Computed values

PBEsol gives strontium zinc oxide (SrZnO2) (Pna21, orthorhombic) a lattice constant a of 6.245 Å, a lattice constant b of 7.192 Å, a lattice constant c of 5.517 Å, a density of 4.960 g/cm³, a mean distance to the nearest neighbour of 2.060 Å and a shortest distance between two atoms of 1.950 Å.
HSE06 gives ordered In0.5Al1.5NP (P3m1, trigonal) a calculated band gap of 0.00 eV.
PBEsol predicts that HfMn4Al (F-43m, cubic) has a density of states within about 0.4 eV of the Fermi level of 1.279 states/eV per atom, a spin polarisation near the Fermi level of 6.18 % and a largest spin moment on one atom of 0.125 μB.
rev-vdW-DF2 predicts that the (001) surface of TaNb2 (I4/mmm) (14.8 Å film) has a density of states within about 0.2 eV of the Fermi level of 1.139 states/eV per atom.
HSE06 predicts that MgYPt2(1 1 0) (P4/mmm, tetragonal) (9.8 Å thick film) (remark: doubtful) has a work function of 3.69 eV.
DD-r2SCANH gives Se substituting for O (next to 4 Mg and 2 Zn) in MgZnO2 (P2/m) (1 in 16) a calculated widest gap near the Fermi level of 3.880 eV and a calculated gap between filled and empty levels of 3.880 eV. As measured, Mg0.5Zn0.5O (alloy) has a band gap of 4.5 eV (film, metastable solid solution).
BEEF-vdW predicts that CaNiGa4 (Pmma, orthorhombic) has a density of states within about 0.4 eV of the Fermi level of 0.336 states/eV per atom.
BEEF-vdW predicts that a film, in (100) orientation, of Y2RhNiAl (approximately 8 Å thick, indexed in the ordered unit cell, with Ga on the outermost Al sites) has a density of states within about 0.2 eV of the Fermi level of 0.885 states/eV per atom.